- gaseous AsMe2(OtBu), name: (tert-butoxy)dimethylarsine: ωB97X-D3(BJ) centre-to-ligand As–C distance 1.944 Å, r(As-O) 1.803 Å, carbon–arsenic–carbon angle 97 °, minimum C-As-O angle 94 °, largest ∠C–As–O 97 °